Simulation summary

[MACE-MPA-0 (machine-learned potential)] Ti2Ni2GeSi in #31: formation enthalpy = -0.76 eV/atom
[DFT-PBEsol] KYSO in #10: calculated band gap Eg = 2.13 eV
[HSE06@PBE] BiSb3SeTe5 in #8, 2D form, 2-layer-thick film: calculated band gap Eg = 0.57 eV
[HSE06@PBE] GaAlAsSb in #160, (11-20) slab, 4.2 Å thick film: calculated min. direct gap = 2.140 eV
[SevenNet-0 (machine-learned potential)] antiferrodistortive SrTiO3, (1 0 0) slab, 5.6 Å thick film: surface energy γ = 0.72 J/m2
[MACE-MPA-0 (machine-learned potential)] HfSnO4 in #141 (remark: doubtful: the cell is unstable against strain in DFT): elastic modulus C11 = 295.4 GPa, elastic modulus C12 = 112.0 GPa, elastic modulus C13 = 127.2 GPa, elastic modulus C33 = 374.7 GPa, elastic modulus C44 = 19.88 GPa
[DFT-PBEsol] MgZn3O4 in Amm2, (010) surface, 7.8 Å film: average nearest-neighbor distance = 1.888 angstrom, film thickness measured between the outermost atomic centers = 6.877 angstrom, closest atom–atom distance = 1.843 angstrom
[PET-OMAD-S (machine-learned potential)] Pt2CdSn in #187, (11-20) slab, 4.1 Å thick film: surface energy γ = 1.10 J/m2